Relaxed structures from a DFT study of Br on As's site in Al4Sb3As (P-43m)

They can include metastable forms and reference structures, such as a clean host or a free molecule. Learned potentials proposed many of the starting structures, and made any amorphous part.

A periodic cell (Al24As5BrSb18, charge -1, atomic moments summing to 0.3 μB), relaxed in r2SCAN+rVV10 with forces of up to 0.11 eV/Å left:
48
Lattice="-6.0351 -6.0351 6.0351 -6.0351 6.0351 6.0351 -6.0351 0 -12.0703" pbc="T T T"
Al -6.991 -0.994 -10.403
Sb -9.066 -0.06 -8.988
Al -10.593 -1.543 -7.389
Al -7.618 1.474 -7.407
As -6.209 -0.114 -6.059
As -12.027 0.003 -6.054
Sb -9.126 3.069 -5.912
Sb -9.334 -3.315 -5.827
Al -4.727 1.321 -4.66
Al -7.624 -1.613 -4.575
Al -13.398 -1.486 -4.624
Al -10.686 1.431 -4.504
Al -11.053 -5.062 -4.29
Sb -3.095 -0.08 -3.154
Sb -14.959 -0.011 -3.117
Sb -9.079 -0.042 -2.998
Sb -12.101 -3.039 -2.893
Sb -12.117 2.983 -2.898
Al -7.49 1.458 -1.493
Al -10.634 -1.454 -1.365
Al -4.499 -1.502 -1.419
Al -13.613 1.437 -1.338
Al -10.624 4.501 -1.344
As -6.015 -0.006 -0.122
Sb -9.077 -3.025 0.108
As -12.087 0.009 0.057
Sb -9.009 2.968 0.07
Al -7.413 -1.373 1.421
Al -4.546 1.298 1.373
Al -7.389 4.604 1.421
Al -13.523 -1.41 1.538
Al -10.61 1.414 1.521
Sb -5.952 -2.953 2.932
Sb -6.001 2.871 2.875
Sb -12.033 -3.024 3.021
Sb -9.016 -0.01 3.091
Sb -12.062 3.001 3.062
Sb -15.078 -0.034 3.186
Al -8.391 -3.695 3.581
Al -7.468 1.513 4.636
Al -10.589 -1.474 4.671
Al -13.515 1.483 4.67
Sb -8.995 -3.079 6.078
As -11.986 0.074 6.057
Sb -8.778 3.253 6.178
Al -10.467 1.543 7.436
Al -10.441 -1.649 10.311
Br -12.107 -0.085 11.003

A periodic cell (Al48As11BrSb36, atomic moments summing to 0.6 μB), relaxed in r2SCAN+rVV10 with forces of up to 0.12 eV/Å left:
96
Lattice="6.0351 12.0703 6.0351 6.0351 6.0351 -12.0703 -6.0351 12.0703 -6.0351" pbc="T T T"
Al 1.522 19.701 -16.576
Sb 3.018 18.124 -15.085
Sb 0.042 15.007 -15.019
Al 4.579 13.516 -13.524
Al 1.456 16.679 -13.512
Al 4.59 19.536 -13.513
Sb 2.981 9.099 -12.067
Sb 3.01 15.082 -12.071
As -0.003 18.097 -12.062
Sb 3.01 21.113 -12.081
Al 4.587 10.633 -10.623
Al 1.434 13.517 -10.626
Al -1.456 16.655 -10.617
Al 4.589 16.653 -10.631
Al 1.449 19.554 -10.625
Al 4.58 22.67 -10.621
Sb 3.04 6.043 -9.082
Sb 3.014 12.077 -9.055
Sb -0.014 15.07 -9.054
Sb 6.03 15.078 -9.051
Sb 3.021 18.096 -9.063
Sb 0 21.118 -9.056
Sb 6.044 21.11 -9.053
Sb 3.017 24.132 -9.055
Sb 6.03 9.101 -9.012
Sb -3.046 12.076 -9.029
Sb 9.058 24.111 -9.045
Al 4.608 7.482 -7.485
Al 1.453 10.62 -7.489
Al -1.453 13.517 -7.458
Al 4.58 13.516 -7.475
Al 1.454 16.64 -7.508
Al 7.468 16.672 -7.497
Al 4.584 19.554 -7.494
Al 1.447 22.686 -7.489
Al 7.444 22.715 -7.472
Al 7.463 10.65 -7.446
Al 4.563 25.557 -7.441
As 0.032 6.033 -6.067
Sb 8.958 14.983 -6.081
As 0.026 18.093 -6.079
Sb -2.947 8.975 -5.998
Sb 3.014 9.036 -6.043
As 0.007 12.062 -6.037
As 5.991 12.059 -6.006
Sb -2.984 15.134 -6.036
Sb 3.012 15.083 -6.036
As 6.024 18.098 -6.039
Sb 3.026 21.126 -6.039
As 6.003 24.138 -6.004
Al 1.472 19.508 -4.651
Al 1.441 7.483 -4.598
Al -1.444 10.645 -4.577
Al 4.562 10.606 -4.577
Al 1.445 13.519 -4.585
Al 7.421 13.474 -4.564
Al -1.414 16.682 -4.605
Al 4.582 16.651 -4.59
Al 7.476 19.555 -4.617
Al 4.571 22.695 -4.571
Al 10.437 16.343 -4.428
Sb 0.007 3.066 -3.058
Sb -0.044 21.017 -3.114
Sb 3.014 6.041 -3.02
Sb -0.005 9.047 -3.021
Sb 3.005 12.063 -3.011
Sb -0.013 15.077 -3.022
Sb 6.033 15.093 -3.01
Sb -3.031 18.075 -3.029
Sb 3.016 18.096 -3.019
Sb 6.04 21.122 -3.027
Al 1.599 22.383 -1.63
Al 4.595 7.481 -1.455
Al 4.579 13.519 -1.451
Al 1.45 16.635 -1.457
Al 7.499 16.662 -1.465
Al -1.457 19.502 -1.459
Al 4.631 19.523 -1.474
Al 1.446 4.598 -1.447
Al 1.439 10.617 -1.445
Br -0.112 23.514 -0.117
As -0.003 6.038 -0.001
Sb 3.019 9.043 -0.004
As -0.004 12.058 -0.002
As 6.033 12.064 -0.011
Sb 3.018 15.076 0.009
Sb 9.044 15.086 0.004
As -0.003 18.076 -0.003
Al 1.448 7.482 1.448
Al 4.576 10.636 1.432
Al 1.436 13.502 1.434
Al 7.458 13.518 1.44
Al 4.599 16.682 1.409
Al 1.45 19.505 1.446
Sb 3.004 12.077 3.002
Al 4.472 13.685 4.467

A periodic cell (Al48As11BrSb36, charge +2), relaxed in r2SCAN+rVV10:
96
Lattice="6.0351 12.0703 6.0351 6.0351 6.0351 -12.0703 -6.0351 12.0703 -6.0351" pbc="T T T"
Sb 0.048 15.054 -15.055
Al 1.442 16.663 -13.474
As 0.008 12.073 -12.065
Sb -3.011 15.095 -12.074
Sb 3.022 15.087 -12.063
Sb 3.013 21.116 -12.069
Sb 2.988 9.085 -12.021
As 0 18.101 -12.045
Al 4.598 10.665 -10.629
Al 1.453 13.519 -10.618
Al -1.449 16.649 -10.606
Al 4.587 16.663 -10.619
Al 1.452 19.556 -10.608
Al 4.583 22.68 -10.621
Sb -2.986 12.115 -9.083
Sb 3.02 12.075 -9.05
Sb 0.011 15.088 -9.05
Sb 6.026 15.087 -9.054
Sb 3.017 18.103 -9.054
Sb 3.023 24.138 -9.06
Sb 2.987 6.08 -9.022
Sb -0.001 9.059 -9.049
Sb 5.989 9.087 -9.015
Sb 6.031 21.119 -9.049
Al 1.466 10.613 -7.488
Al 7.492 10.641 -7.457
Al -1.403 13.506 -7.476
Al 4.585 13.521 -7.478
Al 1.457 16.657 -7.482
Al 7.44 16.665 -7.477
Al 4.572 19.558 -7.488
Al 1.45 22.691 -7.497
Al 7.466 22.704 -7.494
Al 4.576 25.568 -7.469
Al 4.596 7.471 -7.44
Sb 9.014 15.05 -6.084
Sb -2.976 15.123 -6.084
As 0.005 6.039 -6.029
Sb -2.983 9.019 -5.988
Sb 3.022 9.053 -6.028
As 0.028 12.065 -6.037
As 6.025 12.07 -6.031
Sb 3.017 15.088 -6.037
As 0.006 18.107 -6.046
As 6.012 18.106 -6.037
Sb 3.012 21.132 -6.04
Al 1.455 7.484 -4.584
Al -1.4 10.627 -4.595
Al 4.589 10.621 -4.58
Al 1.464 13.52 -4.584
Al 7.462 13.499 -4.573
Al -1.42 16.677 -4.58
Al 4.574 16.655 -4.586
Al 1.464 19.537 -4.607
Al 7.442 19.544 -4.596
Al 4.6 22.683 -4.606
Al -4.348 13.75 -4.352
Al 10.406 16.437 -4.377
Sb -0.045 21.087 -3.054
Sb 0.051 3.05 -3.05
Sb -3.009 6.032 -3.012
Sb 3.023 6.04 -3.018
Sb 0.012 9.052 -3.015
Sb 6.035 9.054 -3.018
Sb -2.976 12.018 -2.979
Sb 3.019 12.068 -3.019
Sb 0.004 15.082 -3.025
Sb 6.031 15.095 -3.024
Sb 3.012 18.103 -3.014
Al 1.653 22.48 -1.657
Al -1.45 7.498 -1.453
Al 4.593 7.486 -1.451
Al 4.584 13.522 -1.462
Al 1.45 16.646 -1.453
Al 4.601 19.534 -1.461
Al 1.444 4.63 -1.439
Al 1.454 10.629 -1.449
Al -1.426 13.531 -1.428
Al 7.464 16.647 -1.435
Al -1.444 19.511 -1.445
As 0.004 6.06 0.001
Sb 3.018 9.052 -0.011
As 0.002 12.062 0.001
As 6.036 12.071 -0.022
Sb 3.022 15.084 -0.005
As -0.001 18.083 -0.002
Al 4.594 10.629 1.405
Al 1.43 13.531 1.429
Al 7.478 13.51 1.406
Al 4.577 16.669 1.428
Al 1.442 19.51 1.44
Al 1.456 7.501 1.455
Sb 3.011 6.028 3.009
Sb 2.982 12.024 2.981
Al 4.374 13.727 4.372
Br 6.031 12.061 6.022

A periodic cell (Al48As11BrSb36, charge +1, atomic moments summing to 0.3 μB), relaxed in r2SCAN+rVV10:
96
Lattice="6.0351 12.0703 6.0351 6.0351 6.0351 -12.0703 -6.0351 12.0703 -6.0351" pbc="T T T"
Sb 0.093 15.083 -15.065
Al 1.462 16.703 -13.501
Sb 3.04 9.091 -12.051
Sb -2.973 15.132 -12.137
Sb 3.045 15.125 -12.087
As 0.026 18.137 -12.059
Sb 3.042 21.156 -12.088
As 0.047 12.06 -12.049
Al 4.624 10.684 -10.644
Al 1.486 13.541 -10.642
Al -1.433 16.674 -10.636
Al 4.614 16.686 -10.638
Al 1.481 19.591 -10.628
Al 4.6 22.723 -10.625
Sb 0.025 9.066 -9.058
Sb 6.031 9.087 -9.065
Sb 3.043 12.1 -9.069
Sb -2.94 12.154 -9.121
Sb 0.046 15.123 -9.081
Sb 6.058 15.121 -9.067
Sb 3.049 18.134 -9.072
Sb 0.032 21.165 -9.073
Sb 6.069 21.155 -9.072
Sb 3.052 24.215 -9.081
Sb 3.003 6.132 -9.03
Al 4.625 7.5 -7.467
Al 1.485 10.637 -7.506
Al 7.511 10.651 -7.501
Al -1.372 13.549 -7.504
Al 4.612 13.539 -7.502
Al 1.483 16.691 -7.501
Al 7.475 16.698 -7.484
Al 4.607 19.592 -7.51
Al 1.495 22.739 -7.524
Al 7.505 22.72 -7.494
Al 4.674 25.585 -7.475
Br -5.871 12.223 -6.165
As 6.018 12.05 -6.07
As 0.049 12.095 -6.056
Sb 3.046 15.116 -6.061
Sb 9.038 15.077 -6.118
Sb -2.936 15.167 -6.101
As 0.04 18.145 -6.056
As 6.032 18.136 -6.052
Sb 3.046 21.164 -6.06
As -0.018 6.076 -6.011
Sb -2.981 9.075 -6.013
Sb 3.032 9.064 -6.048
Al 7.474 13.512 -4.666
Al 1.457 7.513 -4.598
Al 4.59 10.63 -4.604
Al -1.386 10.66 -4.606
Al 1.488 13.55 -4.606
Al -1.391 16.711 -4.596
Al 4.61 16.67 -4.595
Al 1.491 19.584 -4.616
Al 7.477 19.566 -4.617
Al 4.635 22.692 -4.604
Al -4.384 13.715 -4.487
Al 9.772 15.812 -3.729
Sb 0.083 3.096 -3.081
Sb -0.006 21.142 -3.053
Sb -3.003 6.068 -3.02
Sb 3.054 6.084 -3.043
Sb 0.038 9.094 -3.021
Sb -2.973 12.069 -3.019
Sb 3.052 12.105 -3.036
Sb 0.032 15.114 -3.039
Sb 6.101 15.125 -3.047
Sb -2.987 18.135 -3.037
Sb 3.046 18.138 -3.037
Al 1.657 22.593 -1.646
Al 1.481 4.665 -1.464
Al -1.426 7.528 -1.469
Al 4.629 7.522 -1.469
Al 1.487 10.667 -1.459
Al -1.412 13.559 -1.455
Al 4.628 13.568 -1.489
Al 1.485 16.678 -1.472
Al -1.408 19.552 -1.451
Al 4.611 19.573 -1.457
Al 7.477 16.741 -1.44
As 0.031 6.088 -0.016
Sb 3.053 9.084 -0.022
As 0.025 12.096 -0.015
As 6.075 12.112 -0.043
Sb 3.049 15.11 -0.02
As 0.029 18.105 -0.018
Al 1.484 7.529 1.439
Al 4.63 10.668 1.392
Al 1.468 13.552 1.42
Al 7.526 13.564 1.375
Al 4.579 16.702 1.435
Al 1.457 19.551 1.422
Sb 3.03 12.062 2.984
Al 4.484 13.725 4.385

A periodic cell (Al48As11BrSb36, charge -2), relaxed in r2SCAN+rVV10:
96
Lattice="6.0351 12.0703 6.0351 6.0351 6.0351 -12.0703 -6.0351 12.0703 -6.0351" pbc="T T T"
Al 0.944 19.109 -16.47
Sb 0.017 15.093 -15.067
Sb 2.967 18.07 -15.071
Al 4.537 19.532 -13.554
Al 4.546 13.482 -13.512
Al 1.482 16.589 -13.452
Al 4.581 25.651 -13.492
As 5.951 18.046 -12.152
As 6.016 12.048 -12.064
As -0.022 18.092 -12.076
Sb 3.014 21.12 -12.073
Sb 3.01 15.013 -11.983
Al 4.56 10.594 -10.623
Al 1.381 13.464 -10.585
Al 7.468 13.507 -10.625
Al -1.477 16.647 -10.628
Al 4.599 16.614 -10.611
Al 1.437 19.535 -10.641
Al 4.607 22.68 -10.629
Al 7.473 25.587 -10.618
Sb 3.003 18.075 -9.072
Sb 6.079 21.097 -9.092
Sb 3.03 24.151 -9.085
Sb 3.014 6.075 -9.046
Sb 6.007 9.076 -8.994
Sb 3.008 12.057 -9.033
Sb 9.052 12.086 -9.039
Sb -0.077 15.046 -9.034
Sb 6.089 15.1 -9.009
Al 1.428 10.617 -7.469
Al 7.48 10.647 -7.467
Al 4.6 13.522 -7.489
Al 1.417 16.608 -7.524
Al 7.583 16.675 -7.451
Al 4.596 19.545 -7.54
Al 7.543 22.637 -7.471
Al 1.455 22.692 -7.52
Al 4.577 25.605 -7.499
Al 4.529 7.533 -7.436
Al -1.569 13.515 -7.43
As 0.026 6.135 -6.142
As -0.1 17.979 -6.096
As 6.046 18.11 -6.064
Sb 9.151 21.037 -6.07
Sb 3.006 21.081 -6.08
As 6.051 24.153 -6.114
Sb 3.008 9.106 -5.958
As -0.041 12.069 -6.041
As 6.106 12.156 -6.012
Sb 3.008 15.08 -6.046
Sb -3.309 14.826 -5.882
Sb 9.322 15.348 -5.917
Al 1.415 19.416 -4.719
Al 4.646 22.684 -4.715
Al 1.437 7.478 -4.58
Al -1.492 10.624 -4.592
Al 4.633 10.691 -4.576
Al 1.423 13.511 -4.597
Al 7.634 13.666 -4.633
Al -1.609 16.525 -4.621
Al 4.603 16.661 -4.617
Al 7.507 19.57 -4.63
Al 11.07 17.126 -4.415
Sb -0.027 20.98 -3.204
Sb 3.118 24.144 -3.18
Sb 3.013 18.099 -3.056
Sb 6.046 21.154 -3.078
Sb 2.961 5.972 -2.999
Sb -0.057 9.019 -3.035
Sb 6.028 9.039 -3.029
Sb 2.998 12.077 -3.014
Sb -0.037 15.079 -3.035
Sb 6.057 15.1 -3.046
Al 1.612 22.489 -1.843
Al 4.549 7.448 -1.488
Al 1.406 10.586 -1.49
Al 4.574 13.551 -1.473
Al 1.444 16.648 -1.474
Al 7.484 16.694 -1.483
Al 4.577 19.609 -1.523
Al 1.409 4.488 -1.399
As 6.028 12.067 -0.053
Sb 2.992 9.033 -0.039
Sb 3.013 15.101 0.01
Sb 9.026 15.099 -0.036
As 0.001 18.108 -0.022
Sb 2.982 21.13 -0.039
Al 1.392 13.431 1.346
Al 4.669 16.736 1.341
Al 4.569 10.625 1.388
Al 7.455 13.523 1.407
Sb 2.986 12.056 2.927
Sb 6.033 15.134 2.928
Sb 3.03 18.066 2.975
Al 3.429 14.67 3.329
Br 6.057 12.016 4.913

A periodic cell (Al24As5BrSb18, atomic moments summing to 0.6 μB), relaxed in r2SCAN+rVV10:
48
Lattice="-6.0351 -6.0351 6.0351 -6.0351 6.0351 6.0351 -6.0351 0 -12.0703" pbc="T T T"
Sb -9.034 -0.009 -9.062
Al -10.466 4.377 -7.622
Al -10.606 -1.396 -7.491
Al -7.421 1.379 -7.475
Br -11.992 -5.436 -6.098
Sb -8.949 -2.934 -6.101
As -12.05 0.019 -6.045
As -5.953 -0.021 -6.027
Sb -8.971 2.941 -6.039
Al -13.492 -1.391 -4.598
Al -7.422 -1.417 -4.584
Al -10.606 1.445 -4.596
Al -4.542 1.441 -4.577
Al -10.431 -4.274 -4.439
Sb -12.106 -2.948 -2.96
Sb -15.071 -0.002 -3.031
Sb -9.041 -0.006 -3.03
Sb -2.968 -0.019 -2.993
Sb -12.048 2.945 -2.967
Sb -6.018 3.002 -3.02
Al -4.572 -1.476 -1.452
Al -7.473 1.44 -1.469
Al -10.602 4.56 -1.453
Al -10.599 -1.425 -1.42
Al -13.48 1.38 -1.418
As -6.024 -0.021 -0.063
Sb -9.034 -3.025 -0.012
As -12.043 -0.026 0.047
Sb -9.037 2.997 -0.009
Al -13.493 -1.477 1.438
Al -7.473 -1.42 1.395
Al -4.587 1.384 1.404
Al -7.469 4.558 1.436
Al -10.601 1.44 1.454
Sb -5.963 -2.938 2.927
Sb -15.098 -0.02 2.975
Sb -9.03 -0.008 3.011
Sb -6.021 2.947 2.953
Sb -12.051 3.006 3.006
Al -7.623 -4.276 4.414
Al -10.639 -1.426 4.57
Al -13.524 1.439 4.56
Al -7.462 1.44 4.579
As -12.116 -0.029 6.01
Sb -9.094 2.935 6.019
Sb -9.102 -2.943 6.087
Al -10.653 1.38 7.449
Al -7.596 4.377 7.596

A periodic cell (Al24As5BrSb18, charge +1, atomic moments summing to 0.3 μB), relaxed in r2SCAN+rVV10 with forces of up to 0.12 eV/Å left:
48
Lattice="-6.0351 -6.0351 6.0351 -6.0351 6.0351 6.0351 -6.0351 0 -12.0703" pbc="T T T"
Al -7.47 1.411 -7.485
Sb -9.028 -2.989 -6.106
As -6.03 -0.012 -6.052
Sb -9.022 2.98 -6.019
Al -7.48 -1.445 -4.611
Al -10.628 1.419 -4.611
Al -4.603 1.451 -4.621
Al -10.462 -4.4 -4.442
Sb -3.056 -0.035 -3.06
Sb -12.124 -2.994 -3.008
Sb -9.067 -0.024 -3.043
Sb -12.04 2.982 -3.008
Sb -6.045 3.003 -3.039
Al -10.629 -1.448 -1.453
Al -4.644 -1.445 -1.478
Al -7.504 1.442 -1.487
Al -13.498 1.418 -1.447
Al -10.628 4.59 -1.444
Sb -9.068 -3.029 -0.026
As -12.061 -0.005 -0.003
As -6.073 -0.009 -0.043
Sb -9.068 2.999 -0.025
Al -7.507 -1.451 1.406
Al -13.492 -1.446 1.426
Al -10.629 1.444 1.439
Al -4.634 1.419 1.395
Al -7.506 4.589 1.394
Sb -6.018 -3.001 2.961
Sb -15.076 -0.036 3.011
Sb -9.066 -0.022 2.992
Sb -3.062 0.026 3.013
Sb -12.094 3.003 2.989
Sb -6.095 2.982 2.955
Al -7.656 -4.425 4.414
Al -4.426 4.385 4.391
Al -10.652 -1.447 4.559
Al -4.623 -1.437 4.577
Al -13.528 1.447 4.575
Al -7.502 1.42 4.56
As -12.099 -0.016 6.005
As -6.05 0.013 6.011
Sb -9.116 2.979 5.965
Br -6.06 6.002 5.999
Sb -9.104 -2.994 6.05
Al -7.481 -1.436 7.44
Al -10.663 1.413 7.436
Al -7.684 4.376 7.634
Sb -9.04 0.026 9.006

A periodic cell (Al24As5BrSb18, charge +1, atomic moments summing to 0.3 μB), relaxed in r2SCAN+rVV10:
48
Lattice="-6.0351 -6.0351 6.0351 -6.0351 6.0351 6.0351 -6.0351 0 -12.0703" pbc="T T T"
Al -10.388 4.34 -7.711
Al -7.436 1.417 -7.458
Sb -9.004 -2.973 -6.078
As -12.052 0.026 -6.049
As -5.998 -0.01 -6.026
Sb -8.983 2.985 -6.001
Al -13.485 -1.418 -4.617
Al -7.459 -1.427 -4.582
Al -10.605 1.44 -4.594
Al -4.583 1.465 -4.591
Al -10.42 -4.344 -4.377
Sb -12.105 -2.961 -2.968
Sb -15.042 0.03 -3.05
Sb -9.052 -0.002 -3.02
Sb -3.033 -0.018 -3.03
Sb -12.024 3.01 -3.003
Al -4.621 -1.445 -1.464
Al -7.485 1.446 -1.459
Al -10.607 -1.422 -1.42
Al -13.483 1.439 -1.435
Al -10.601 4.595 -1.427
Sb -9.049 -3.018 0
As -12.043 0.025 0.02
As -6.05 -0.017 -0.025
Br -0.105 0.064 0.02
Sb -9.04 3.015 -0.002
Al -13.473 -1.425 1.446
Al -7.492 -1.444 1.441
Al -4.622 1.421 1.414
Al -7.482 4.604 1.424
Al -10.603 1.464 1.465
Al -1.636 -1.618 1.617
Sb -12.066 -3.016 3.022
Sb -6.014 -3.003 3.001
Sb -15.055 -0.018 3.034
Sb -9.048 -0.003 3.023
Sb -3.044 0.048 3.043
Sb -12.077 3.012 3.011
Sb -6.072 2.983 2.969
Al -7.64 -4.431 4.474
Al -10.633 -1.433 4.583
Al -4.597 -1.431 4.59
Al -7.481 1.437 4.586
Al -13.506 1.458 4.601
As -12.075 0 6.037
Sb -9.092 2.995 5.996
Sb -9.092 -2.978 6.081
Al -10.64 1.429 7.475

A periodic cell (Al24As5BrSb18, charge +1, atomic moments summing to 0.2 μB), relaxed in r2SCAN+rVV10:
48
Lattice="-6.0351 -6.0351 6.0351 -6.0351 6.0351 6.0351 -6.0351 0 -12.0703" pbc="T T T"
Al -7.466 1.425 -7.465
Sb -9.006 -2.972 -6.125
As -6.007 0.029 -6.027
Sb -9.022 2.998 -5.998
Al -7.465 -1.437 -4.627
Al -10.609 1.427 -4.582
Al -4.568 1.48 -4.609
Al -9.95 -3.93 -3.921
Sb -3.056 -0.06 -3.066
Sb -12.147 -2.965 -2.969
Sb -6.084 -3.035 -3.024
Sb -15.056 0.025 -3.031
Sb -9.062 -0.041 -3.033
Sb -12.035 3.004 -3.011
Sb -6.033 2.999 -3.021
Al -4.649 -1.456 -1.474
Al -7.505 1.429 -1.477
Al -10.645 -1.435 -1.424
Al -13.476 1.428 -1.427
Al -10.638 4.59 -1.412
Sb -9.04 -3.034 -0.046
As -12.04 0.034 0.036
As -6.057 -0.013 -0.021
Sb -9.061 2.996 -0.013
Al -7.502 -1.464 1.418
Al -13.466 -1.441 1.435
Al -4.613 1.412 1.412
Al -7.485 4.569 1.408
Al -10.615 1.472 1.483
Sb -6.026 -3.023 2.999
Sb -9.057 -0.03 3.008
Sb -3.041 0.025 3.026
Sb -6.085 2.961 2.973
Sb -15.033 -0.096 3.071
Al -7.633 -4.512 4.438
Al -4.434 4.386 4.397
Al -10.621 -1.468 4.578
Al -4.622 -1.438 4.586
Al -13.486 1.388 4.611
Al -7.497 1.405 4.577
Br -6.162 5.9 5.903
As -6.035 0.015 6.03
Sb -9.116 2.97 5.973
Sb -9.061 -3.028 6.056
As -12.04 -0.042 6.056
Al -7.472 -1.436 7.449
Al -10.637 1.41 7.482
Al -7.678 4.392 7.612

A periodic cell (Al24As5BrSb18, charge -2), relaxed in r2SCAN+rVV10 with forces of up to 0.18 eV/Å left:
48
Lattice="-6.0351 -6.0351 6.0351 -6.0351 6.0351 6.0351 -6.0351 0 -12.0703" pbc="T T T"
Al -7.515 1.587 -7.505
Sb -9.199 3.257 -6.198
Sb -8.928 -2.91 -6.091
As -6.043 0.113 -6.052
Al -10.384 -4.822 -4.975
Al -10.572 1.533 -4.699
Al -7.428 -1.368 -4.605
Al -4.537 1.479 -4.61
Sb -11.935 -3.19 -3.221
Sb -9.067 0.042 -3.069
Sb -2.995 0.005 -3.066
Sb -6.014 -2.987 -3.021
Sb -15.057 0.008 -3.028
Sb -12.009 2.921 -2.913
Al -10.63 -1.52 -1.564
Al -7.493 1.489 -1.495
Al -10.642 4.676 -1.455
Al -4.573 -1.368 -1.434
Al -13.461 1.372 -1.408
Sb -9.002 -2.988 -0.041
As -12.06 -0.115 0.016
As -6.027 0.125 -0.014
Sb -9.108 3.009 -0.034
Br -0.832 -0.52 0.644
Al -13.547 -1.541 1.45
Al -7.475 -1.333 1.375
Al -10.643 1.418 1.428
Al -4.573 1.598 1.473
Al -7.505 4.467 1.479
Al -2.057 -2.004 2.036
Sb -6.011 -2.878 2.891
Sb -12.018 -3.014 3.012
Sb -15.034 0.011 3.011
Sb -9.029 0.047 3.03
Sb -3.196 0.072 3.187
Sb -5.892 3.254 3.176
Al -7.094 -4.796 4.346
Al -7.397 1.53 4.547
Al -10.522 -1.503 4.619
Al -13.461 1.42 4.594
Al -4.699 -1.412 4.697
Sb -8.859 -3.175 5.899
Sb -9.211 2.876 5.992
As -12.098 -0.122 6.054
As -6.118 0.032 6.114
Al -7.496 -1.538 7.496
Al -10.698 1.349 7.488
Al -10.931 -0.314 10.922

A periodic cell (Al24As5BrSb18, charge +2), relaxed in HSE06:
48
Lattice="-6.0351 -6.0351 6.0351 -6.0351 6.0351 6.0351 -6.0351 0 -12.0703" pbc="T T T"
Al -7.461 1.434 -7.465
Sb -9.007 -2.979 -6.089
As -6.027 0.003 -6.029
Sb -9.015 2.999 -5.993
Al -7.466 -1.435 -4.576
Al -10.613 1.426 -4.59
Al -4.593 1.468 -4.596
Al -10.387 -4.36 -4.369
Sb -3.053 -0.041 -3.053
Sb -15.052 0.05 -3.05
Sb -12.105 -2.979 -2.985
Sb -9.051 -0.006 -3.026
Sb -12.019 3.001 -2.997
Sb -6.031 3.014 -3.017
Al -4.631 -1.437 -1.455
Al -7.5 1.461 -1.468
Al -10.596 -1.436 -1.434
Al -13.477 1.432 -1.432
Al -10.618 4.598 -1.419
Sb -9.05 -3.025 -0.004
As -12.04 0.007 0.01
As -6.061 0.007 -0.019
Sb -9.051 3.018 -0.005
Al -13.47 -1.438 1.444
Al -7.504 -1.438 1.426
Al -4.623 1.432 1.422
Al -7.486 4.599 1.41
Al -10.603 1.463 1.459
Al -1.658 -1.654 1.645
Sb -6 -2.986 2.977
Sb -15.048 -0.044 3.045
Sb -9.05 -0.005 3.012
Sb -3.049 0.049 3.039
Sb -12.072 3.015 3.009
Sb -6.086 2.998 2.983
Al -7.693 -4.385 4.377
Al -10.632 -1.437 4.565
Al -4.603 -1.435 4.593
Al -7.488 1.423 4.579
Al -13.507 1.467 4.59
As -12.074 0 6.019
As -6.033 0.011 6.03
Sb -9.089 2.995 5.981
Br -6.037 6.018 6.015
Sb -9.091 -2.986 6.073
Al -7.467 -1.435 7.463
Al -10.642 1.433 7.455
Al -10.418 -1.646 10.415

A periodic cell (Al24As5BrSb18, charge +1, net moment 1 μB), relaxed in HSE06:
48
Lattice="-6.0351 -6.0351 6.0351 -6.0351 6.0351 6.0351 -6.0351 0 -12.0703" pbc="T T T"
Al -8.354 -2.297 -9.737
Sb -9.084 0.095 -9.002
Al -10.637 -1.347 -7.446
Al -7.449 1.457 -7.447
Br -11.901 -5.859 -6.165
Sb -8.982 -2.947 -6.125
As -12.1 0.03 -5.98
As -6.018 0.025 -5.999
Sb -9.026 3.023 -5.99
Al -13.523 -1.417 -4.555
Al -7.465 -1.433 -4.569
Al -10.625 1.449 -4.575
Al -4.566 1.477 -4.573
Al -10.421 -4.377 -4.485
Sb -12.079 -2.991 -2.997
Sb -6.021 -3.004 -3.007
Sb -9.046 0.008 -3.015
Sb -3.018 -0.015 -3.011
Sb -15.04 0.12 -3.039
Sb -11.999 3.007 -2.965
Sb -6.018 3.011 -2.992
Al -16.45 -1.553 -1.627
Al -10.583 -1.447 -1.427
Al -4.621 -1.41 -1.422
Al -13.399 1.429 -1.395
Al -7.5 1.473 -1.446
Al -10.626 4.628 -1.41
Sb -9.025 -3.016 0.011
As -6.063 0.031 0.007
Sb -9.072 3.025 0.004
As -12.024 -0.045 0.062
Al -4.612 1.458 1.444
Al -7.503 4.581 1.434
Al -13.481 -1.456 1.484
Al -7.481 -1.431 1.455
Al -10.605 1.452 1.476
Sb -5.924 -2.95 2.97
Sb -15.072 -0.011 3.026
Sb -9.031 0.014 3.036
Sb -6.066 3.03 3.023
Al -7.595 -4.358 4.396
Al -10.612 -1.439 4.581
Al -13.506 1.458 4.588
Al -7.474 1.451 4.622
As -12.108 -0.044 6.014
Sb -9.096 3.005 5.986
Sb -9.059 -2.987 6.081
Al -10.654 1.423 7.395

A periodic cell (Al24As5BrSb18, net moment 2 μB), relaxed in HSE06 with forces of up to 0.13 eV/Å left:
48
Lattice="-6.0351 -6.0351 6.0351 -6.0351 6.0351 6.0351 -6.0351 0 -12.0703" pbc="T T T"
Al -7.439 1.428 -7.51
As -6.011 0.015 -6.061
Sb -9.018 -2.95 -6.041
Sb -8.993 2.948 -5.999
Al -7.452 -1.413 -4.6
Al -10.622 1.41 -4.587
Al -4.59 1.474 -4.613
Al -10.525 -4.396 -4.463
Sb -6.053 -3.005 -3.018
Sb -12.082 -2.93 -2.961
Sb -9.052 -0.011 -3.02
Sb -3.044 0.018 -3.048
Sb -12.034 2.944 -2.958
Al -4.606 -1.431 -1.476
Al -7.5 1.485 -1.492
Al -10.611 4.607 -1.455
Al -10.627 -1.397 -1.402
Al -13.526 1.432 -1.383
As -6.057 0.023 -0.071
Sb -9.06 -2.997 -0.005
Sb -9.069 3.018 -0.012
As -12.068 0.033 0.054
Al -7.489 -1.408 1.396
Al -4.596 1.416 1.361
Al -7.514 4.59 1.435
Al -13.516 -1.421 1.463
Al -10.619 1.48 1.481
Sb -6.084 2.925 2.928
Sb -12.071 -3.004 2.998
Sb -6.026 -2.936 2.957
Sb -15.077 0.028 3.03
Sb -9.067 -0.021 3.01
Sb -3.013 0.018 2.982
Al -7.617 -4.383 4.431
Al -4.434 4.293 4.403
Al -10.666 -1.424 4.587
Al -4.582 -1.429 4.579
Al -7.5 1.412 4.574
Al -13.529 1.471 4.603
Br -6.153 5.472 5.909
Sb -9.098 -2.955 6.038
As -12.116 0.003 6.048
As -6.042 -0.002 6.029
Sb -9.15 2.928 5.992
Al -7.493 -1.43 7.487
Al -10.692 1.412 7.497
Al -7.673 4.284 7.645
Sb -9.072 0.019 9.073
